First-principles data

DFT-r2SCAN run on MgTiIrRh (F-43m, #216) finished: mean atomic volume = 14.5 Å3/atom
DFT-r2SCAN run on Ga5AlN2P4 (P3m1, #156), +1.6% biaxial strain in the (11-20) plane finished: strain along the (11-20) plane normal = -1.092 %
DFT-HSE06 run on Zr4Nb4SiGe3 (I4mm, #107) finished: mean atomic volume = 18.4 Å3/atom
PET-OMat-S (machine-learned potential) run on NbW3CN3 (Pmm2) finished: mean atomic volume = 10.6 Å3/atom